Computed values

At the r2SCAN level, V12Au3Si [Pmmm] shows an avg. Bader vol. (V) of 11.6 Å³, an avg. Bader vol. (Au) of 22.5 Å³ and an avg. Bader vol. (Si) of 18.3 Å³.
According to r2SCAN, La2PtZn4Ga3 [P-4m2] has an ε_2^inter(3 eV) of 11 and an ε_2^inter(5 eV) of 8.2.
At the r2SCAN level, Ta2Mn21C6 [Fmm2] shows an average QTAIM charge of Ta of 0.90 e, an average QTAIM charge of Mn of 0.34 e and an average QTAIM charge of C of -1.47 e.
According to r2SCAN, RaPdO2 [Cmcm] has a n(Pd 4d) per atom summed over filled states of 8.6, a VBM-referenced center of mass of the occupied Pd 4d partial DOS of -3.32 eV, a n(O 2p) per atom summed over filled states of 5.1 and a VBM-referenced center of mass of the occupied O 2p partial DOS of -3.82 eV.